formula  space group  system  lab value  method  remark  result
Cs2 I6 Pd1(100) slab  I4/mmm, #139  9.2 Å thick film  -  r²SCAN  -  avg. NN distance r_NN 2.971 angstrom; slab thickness d between the centres of the outermost atoms 8.162 angstrom; minimum interatomic distance 2.652 angstrom
As1 P1 Se3 Y4  P6̄m2, #187  -  -  GGA-PBEsol  doubtful: the cell and its end members may not have kept one structure  enthalpy of mixing ΔH_mix from the P6̄m2 end members Y₄As₂Se₃ and Y₄P₂Se₃ -5.546 meV per atom
Ba1 Hf1 O6 Sn1 Sr1  P2/m, #10  -  -  DFT-LDA  doubtful: it includes the strain energy of another functional's geometry  E_form -3.23 eV atom⁻¹
ordered Mo₀.₅W₀.₅N  P6̄m2, #187  -  -  r²SCAN  -  DOS within ~0.2 eV of E_F 0.518 states/eV per atom; Fermi-surface average of v_F 6.345 10⁵ m/s
Ga1 O3 Sc1(100) slab  C2/m, #12  12.7 Å thick film  -  GGA-PBE  -  electron affinity 3.08 eV
CrB₄ (chromium tetraboride)  Immm, #71  (110) facet, 7.3 Å thick film  -  DFT-LDA  doubtful: it includes the strain energy of another functional's geometry  surface energy γ 2.81 J/m2
Hf1 N3 V1 Zr1(112̄0) slab  P3m1, #156  4.7 Å thick film  -  r²SCAN  doubtful  workfunction 3.41 eV
ordered Mg₀.₇₅Cd₀.₂₅O  Pm3̄m, #221  -  -  revTPSS  -  volume 10.8 A^3/atom
Ba4 N1 P3 Pd8 Sb4  I4mm, #107  -  -  GGA-PBE  doubtful  DOS within ~0.4 eV of E_F 0.432 states/eV per atom
Nb1 Si4 Y1  Amm2, #38  neutral carbon interstitial defect (Cᵢ), 30-atom host supercell  -  GGA-PBEsol  -  DOS within ~0.4 eV of E_F 0.373 states/eV per atom
hexagonal cadmium sulfide(101̄0) slab  -  18.1 Å thick film  bulk CdS (wurtzite, P63mc): band gap 2.5 eV  PBE0@PBE  -  computed bandgap energy 2.88 eV
CaCrO₄ (calcium chromate)  I4₁/amd, #141  neutral vacant calcium site (Va_Ca), 36-atom host supercell  -  r2SCAN+rVV10  doubtful: the moment doesn't fit the electron count, so bands are partly filled on this k-mesh  total spin moment per cell 1.238 μB; highest spin moment of any atom 0.121 μB